Computed values

Q: What does DFT-PBE give for HfNbO4 (I41/a)?
A: The total-energy difference E − E_R-3m is -34.32 meV/atom.

Q: What does DFT-PBE give for the Ca-Ga compound CaGa2 (P6/mmm, No. 191) (starting from the P-3m1 structure) (remark: doubtful: it includes the strain energy of another functional's geometry)?
A: The total-energy difference E − E_R-3m is -130.0 meV/atom.

Task: estimate the LAK result for MgO2 (magnesium oxide) (Fm-3m, No. 225) (remark: doubtful: it includes the strain energy of another functional's geometry).
Answer: total-energy difference E − E_R-3m 718.6 meV/atom

Q: What does TPSS give for HfTaO4 (hafnium tantalum oxide) (P21/c, No. 14) (remark: doubtful: it includes the strain energy of another functional's geometry)?
A: The total-energy difference E − E_R-3m is -79.40 meV/atom.

Task: estimate the MS2 result for SiGe (P63/mmc, No. 194) (remark: doubtful: it includes the strain energy of another functional's geometry).
Answer: total-energy difference E − E_R-3m 439.9 meV/atom

Task: estimate the MEAM (force field) result for the Pd-Ni compound PdNi (Pm-3m, No. 221).
Answer: total-energy difference E − E_R-3m 229.7 meV/atom

Q: What does PET-OMat-S (machine-learned potential) give for 4H-Ag?
A: The total-energy difference E − E_R-3m is -0.09 meV/atom.

Q: What does r2SCAN+D3(BJ) give for YCl (yttrium chloride) (P63mc, No. 186)?
A: The total-energy difference E − E_R-3m is 165.1 meV/atom.

Task: estimate the DFT-PBEsol result for tetragonal LaOF (remark: doubtful: it includes the strain energy of another functional's geometry).
Answer: total-energy difference E − E_R-3m -2.15 meV/atom

Task: estimate the DFT (LDA) result for Sb (R-3m) (remark: doubtful: it includes the strain energy of another functional's geometry).
Answer: total-energy difference E − E_R-3m 9.69 meV/atom

Q: What does PET-OMAD-S (machine-learned potential) give for the Au-Ag compound AuAg (R-3m, No. 166) (starting prototype: CuPt)?
A: The total-energy difference E − E_R-3m is -19.05 meV/atom.

Q: What does GFN1-xTB (tight binding) give for SiSn (Pm-3m, No. 221)?
A: The total-energy difference E − E_R-3m is -94.36 meV/atom.